Computed values

| Formula | Space group | Case | Theory | E$_{vac}$ − E$_F$ [eV] |
|---|---|---|---|---|
| Co3BeAl2 | P4/mmm | (110) surface, no spin | r²SCAN | 4.85 |
| CaTh2Ge2 | P4/mbm | (100) surface, another cut | r²SCAN | 3.18 |
| CaBe2Ge2-type TbIr₂Si₂ | - | (111) slab | r²SCAN | 4.47 |
| TiCuSi | Pnma | (112) surface | r²SCAN | 4.52 |
| Hf2Zr6N | P-3m1 | (10-18) surface | r²SCAN | 3.42 |
| (111)-oriented antiperovskite La$_3$InN surface | Pm-3m, cubic | - | GGA-PBEsol | 3.17 |
| (01-12)-oriented rhombohedral AcB$_2$C surface | R-3m, rhombohedral | - | r²SCAN | 2.60 |
| LaTiN2 | P4/nmm | (001) surface | r²SCAN | 3.06 |
| (212)-oriented tetragonal YPdPt$_2$ surface | P4/mmm, tetragonal | - | LDA | 4.43 |
| (100)-oriented monoclinic NiSi$_3$ surface | P2$_1$/m, monoclinic | no spin | r2SCAN+rVV10 | 4.61 |
| (114)-oriented r-TiAl$_2$ surface | - | - | r²SCAN | 4.33 |
| (100)-oriented monoclinic PdCu$_3$Zn$_2$ surface | C2, monoclinic | - | r²SCAN | 4.77 |
| (10-14)-oriented rhombohedral ScHfN$_2$ surface | R-3m, rhombohedral | - | GGA-PBEsol | 2.22 |
| (01-12)-oriented rhombohedral Sc$_2$MoAl$_3$ surface | R-3m, rhombohedral | - | r²SCAN | 3.79 |
| Tb5ZrN6 | C2/m | (131) surface | r²SCAN | 2.00 |
| Hf11Au6N6 | Pmmn | (001) surface | r²SCAN | 4.06 |
| (111)-oriented monoclinic Ir$_2$Ga surface | P2/m, monoclinic | - | r²SCAN | 5.09 |
| (0001)-oriented trigonal AgSb$_2$Se$_6$ surface | P-31m, trigonal | - | r2SCAN+rVV10 | 5.57 |
| (100)-oriented cubic Co$_{12}$Pt$_{17}$ surface | I-43m, cubic | - | r²SCAN | 4.97 |
| (102)-oriented orthorhombic ScFeSi surface | Pnma, orthorhombic | - | r²SCAN | 3.63 |
| (101)-oriented monoclinic Os$_4$ZnAl$_6$Si surface | C2, monoclinic | - | r²SCAN | 4.71 |
| (0001)-oriented trigonal Li$_4$Ag$_9$Te$_2$ surface | P-3, trigonal | - | r²SCAN | 3.97 |
| HoNi2B2 | C2/c | (021) surface, no spin | r²SCAN | 4.12 |
| θ-CuAl2 | I4/mcm | (101) surface | r²SCAN | 4.62 |